Computed values

manganese tin sulfide Mn2SnS4 (Cmmm, No. 65), applied [010]–[100] shear of +0.75% by r2SCAN (remark: without LO-TO splitting) → highest optical phonon frequency at Γ 307 1/cm
lanthanum bismuth selenide La3BiSe3 (C2/m, No. 12) by HSE06 (remark: without LO-TO splitting) → highest optical phonon frequency at Γ 208 1/cm
sodium calcium phosphide NaCaP (P4/nmm, No. 129) by PBEsol (remark: without LO-TO splitting) → highest optical phonon frequency at Γ 267 1/cm
K2RbBiF6 (R3), +1% biaxial strain in the (11-20) plane by r2SCAN (remark: without LO-TO splitting) → highest optical phonon frequency at Γ 424 1/cm
intermetallic Sc4Au6LiCu (I4mm, No. 107) by PBEsol (remark: without LO-TO splitting) → highest optical phonon frequency at Γ 432 1/cm
intermetallic TaW4Ru (P-3m1, No. 164) by MACE-MPA-0 (machine-learned potential) (remark: without LO-TO splitting) → highest optical phonon frequency at Γ 176 1/cm
Cd2MgSe2Te (Imm2, No. 44) by HSE06 (remark: without LO-TO splitting) → highest optical phonon frequency at Γ 275 1/cm
La2CoSn (R3m), -1.6% biaxial strain in the (11-20) plane by PBEsol (remark: without LO-TO splitting) → highest optical phonon frequency at Γ 197 1/cm
As4OS3 (P1, No. 1), under biaxial strain of +3% in the (001) plane, other dimensions fixed by r2SCAN+D3(BJ) (remark: without LO-TO splitting) → highest optical phonon frequency at Γ 508 1/cm
AuClI2Rb4 (P2/m, No. 10), lattice parameters set to Cs4AuI2Cl values by r2SCAN (remark: without LO-TO splitting) → highest optical phonon frequency at Γ 76 1/cm
TiIrRhIn (I-4m2), +1% biaxial strain in the (001) plane by HSE06 (remark: without LO-TO splitting) → highest optical phonon frequency at Γ 238 1/cm
zinc scandium tin nitride ZnSc2SnN4 (I-4, No. 82), lattice parameters set to ZnAl2SnN4 values by PBEsol (remark: without LO-TO splitting) → highest optical phonon frequency at Γ 741 1/cm